{"compound": "NbMo3S4Se4", "system": "Fe at the Mo position (next to 2 S and 4 Se) in a sheet, 16.7% Fe", "method": "GFN1-xTB (tight binding)", "remark": "doubtful: the average over energy may be far from the value at the Fermi level itself, and can even change the other way", "near-Fermi-level density of states (DOS, window half-width ≈ 0.4 eV) [states/eV per atom]": 0.430}
{"compound": "HfNb2Sb", "space_group": "Cmcm", "method": "HSE06", "near-Fermi-level density of states (DOS, window half-width ≈ 0.4 eV) [states/eV per atom]": 0.498}
{"compound": "Hf4N5", "space_group": "I4/m", "system": "P at the N position (4-fold site), 1 in 20", "method": "r²SCAN+SOC", "near-Fermi-level density of states (DOS, window half-width ≈ 0.4 eV) [states/eV per atom]": 0.186}
{"compound": "Sc3P2", "space_group": "Pnma", "method": "WC", "near-Fermi-level density of states (DOS, window half-width ≈ 0.4 eV) [states/eV per atom]": 0.777}
{"compound": "ordered Hf0.5Zr1.5Pd", "space_group": "P4mm", "method": "TM", "near-Fermi-level density of states (DOS, window half-width ≈ 0.4 eV) [states/eV per atom]": 0.722}
{"compound": "ordered Hf0.5Ti1.5C", "space_group": "P6_3/mmc", "system": "neutral H interstitial, 48-atom cell", "method": "r²SCAN+SOC", "near-Fermi-level density of states (DOS, window half-width ≈ 0.4 eV) [states/eV per atom]": 0.584}
{"compound": "Ti2CF2", "system": "neutral F vacancy defect in a sheet, 45-atom cell", "method": "r²SCAN", "near-Fermi-level density of states (DOS, window half-width ≈ 0.4 eV) [states/eV per atom]": 0.351}
{"compound": "VMo2NbSe8", "space_group": "P-6m2", "system": "Cl at the Se position (site 4 of 4), 1 in 24", "method": "rVV10", "remark": "doubtful", "near-Fermi-level density of states (DOS, window half-width ≈ 0.4 eV) [states/eV per atom]": 0.326, "spin polarisation of the electronic states near the Fermi level [%]": -13.84, "total spin moment per cell [μ_B]": 2.775}
{"compound": "In7Sn5", "space_group": "Pmm2", "method": "PBEsol", "near-Fermi-level density of states (DOS, window half-width ≈ 0.4 eV) [states/eV per atom]": 0.465}
{"compound": "GaAlNAs", "space_group": "Pmn21", "method": "HSE06", "near-Fermi-level density of states (DOS, window half-width ≈ 0.4 eV) [states/eV per atom]": 0.028}
{"compound": "TaSn3S4Se4", "space_group": "P2/m", "system": "As at the S position (next to 2 Sn and 1 Ta), 1 in 8", "method": "HISS", "near-Fermi-level density of states (DOS, window half-width ≈ 0.4 eV) [states/eV per atom]": 0.095}
{"compound": "Mg5RhAg", "space_group": "P4/mmm", "method": "LDA (VWN)", "near-Fermi-level density of states (DOS, window half-width ≈ 0.4 eV) [states/eV per atom]": 0.409}
{"compound": "WMn2", "space_group": "P6_3/mmc", "system": "Co at the Mn position (site 1 of 2), 12.5% Co", "method": "r²SCAN", "near-Fermi-level density of states (DOS, window half-width ≈ 0.4 eV) [states/eV per atom]": 1.041}
{"compound": "TaW7", "space_group": "P-4m2", "method": "PBEsol", "near-Fermi-level density of states (DOS, window half-width ≈ 0.4 eV) [states/eV per atom]": 0.498, "mixing energy relative to Ta and W in the Pm-3n structure [meV per atom]": -25.25}
{"compound": "ordered IrPt3Ge0.5Si3.5", "space_group": "Pm", "system": "neutral Pt vacancy defect (site 3 of 6), 32-atom cell", "method": "r²SCAN+D3(BJ)-ATM", "near-Fermi-level density of states (DOS, window half-width ≈ 0.4 eV) [states/eV per atom]": 0.190}
{"compound": "Co7P4", "space_group": "P-6m2", "system": "neutral Co-on-P antisite (9-fold site), 33-atom cell", "method": "PBEsol", "near-Fermi-level density of states (DOS, window half-width ≈ 0.4 eV) [states/eV per atom]": 1.054, "spin polarisation of the electronic states near the Fermi level [%]": -31.50, "total spin moment per cell [μ_B]": 9.268, "largest local magnetic moment (spin contribution) [μ_B]": 2.082}
{"compound": "TaPt9Ga2", "space_group": "P4/mmm", "system": "Si at the Ga position, 1 in 8", "method": "r²SCAN+SOC", "near-Fermi-level density of states (DOS, window half-width ≈ 0.4 eV) [states/eV per atom]": 0.385}
{"compound": "PdAl2", "space_group": "Fm-3m", "system": "Sb at the Al position, 1 in 32", "method": "PBEsol", "remark": "doubtful", "near-Fermi-level density of states (DOS, window half-width ≈ 0.4 eV) [states/eV per atom]": 0.336}
{"compound": "V2Ir3Zn", "space_group": "P4/mmm", "system": "Al at the Zn position, 1 in 4", "method": "PBEsol", "near-Fermi-level density of states (DOS, window half-width ≈ 0.4 eV) [states/eV per atom]": 0.826}
{"compound": "MgTiRh4Zn2", "space_group": "P4/mmm", "system": "Ga at the Zn position (site 1 of 2), 1 in 8", "method": "r²SCAN", "near-Fermi-level density of states (DOS, window half-width ≈ 0.4 eV) [states/eV per atom]": 0.348}
{"compound": "Ta6W5Ru", "space_group": "Immm", "method": "HSE06", "near-Fermi-level density of states (DOS, window half-width ≈ 0.4 eV) [states/eV per atom]": 0.480}
{"compound": "AlB2-type magnesium diboride", "space_group": "P6/mmm", "method": "SCAN+rVV10", "near-Fermi-level density of states (DOS, window half-width ≈ 0.4 eV) [states/eV per atom]": 0.201}
{"compound": "Co2Al5", "space_group": "P63/mmc", "system": "Ni substituting for Co (6-fold site), 1 in 8", "method": "r²SCAN", "near-Fermi-level density of states (DOS, window half-width ≈ 0.4 eV) [states/eV per atom]": 0.256}
{"compound": "Ti4Ni3", "space_group": "R-3", "system": "W at the Ti position (site 1 of 3), 1 in 16", "method": "rVV10", "near-Fermi-level density of states (DOS, window half-width ≈ 0.4 eV) [states/eV per atom]": 1.283}